Al7BN8 (P3m1) by PBE+D2 (remark: doubtful: it includes the strain energy of another functional's geometry) → energy of mixing from AlN and BN in the P63mc structure 111.2 meV/atom